Compound  Symmetry  System  Method  Remark  Result
triclinic C14H8Fe2N6O4S4  P-1  pressurized to 4 GPa  r2SCAN+D3(BJ)  doubtful  m_h* (harmonic average over directions) 1.974 mₑ
orthorhombic AtIBr2  Cmc21  -  MGGAC  -  m_h* (harmonic average over directions) 1.613 mₑ
orthorhombic I3F  Cmc21  -  r²SCAN  -  m_h* (harmonic average over directions) 2.506 mₑ
orpiment (As2S3)  P21/c  uniaxial [001] strain of -3.6%, laterally clamped  rev-vdW-DF2  -  m_h* (harmonic average over directions) 0.723 mₑ; energy relative to the unstrained structure 10.09 meV atom⁻¹; tension-positive uniaxial stress -4.031 GPa
trigonal Ba3SSe2  P-3m1  -  GLLB-SC  -  m_h* (harmonic average over directions) 0.621 mₑ
orthorhombic In3GaAl2As6  C222  -  r²SCAN  -  m_h* (harmonic average over directions) 0.138 mₑ
monoclinic MgZnSi2P4O16  C2/m  -  GGA-PBEsol  -  m_h* (harmonic average over directions) 1.655 mₑ
ZrTiNi2Si2  P-4m2  -  r²SCAN  -  m_h* (harmonic average over directions) 0.795 mₑ; Voigt–Reuss–Hill shear modulus 95.27 GPa; Young's modulus (Voigt–Reuss–Hill average) 239.0 GPa; single-crystal elastic constant C11 294.5 GPa; single-crystal elastic constant C12 93.68 GPa
SiO2  P6322  -0.8% uniaxial strain along [0001]  GGA-PBEsol  doubtful  m_h* (harmonic average over directions) 1.645 mₑ
BaPb2Te3  P-3m1  +0.5% biaxial strain in the (0001) plane  AM05  -  m_h* (harmonic average over directions) 0.291 mₑ; energy relative to the unstrained structure 0.238 meV atom⁻¹; average of the two in-plane principal stresses (tension taken as positive) 0.241 GPa
trigonal In2Al6P5As3  P3m1  -  rSCAN  -  m_h* (harmonic average over directions) 0.330 mₑ
orthorhombic BeHgCdS3  Imm2  -  GGA-PBEsol  -  m_h* (harmonic average over directions) 0.288 mₑ; median energy of optical transitions 5.240 eV
orthorhombic Hf3TiO8  Cmmm  -  r²SCAN  doubtful  m_h* (harmonic average over directions) 0.689 mₑ
orthorhombic BiMoN3  Ama2  -  rSCAN  -  m_h* (harmonic average over directions) 0.456 mₑ
tetragonal CaTiO3  I4/mcm  +1.6% uniaxial deformation along [100]  GGA-PBEsol  doubtful  m_h* (harmonic average over directions) 1.953 mₑ
Cs2CdTiO4  I-4  -  r2SCAN+D3(BJ)  doubtful  m_h* (harmonic average over directions) 2.713 mₑ